DFT (r2SCAN) run on SnInAu₃ (space group No. 11) finished: enthalpy of formation = -0.11 eV per atom
DFT (r2SCAN) run on Co6AuP4 (space group P-6m2) finished: enthalpy of formation = -0.35 eV per atom
DFT (r2SCAN) run on GaCa₂NaF₈ (space group No. 65) finished: enthalpy of formation = -3.57 eV per atom
DFT (r2SCAN) run on CrVGeC (space group No. 164) finished: enthalpy of formation = -0.30 eV per atom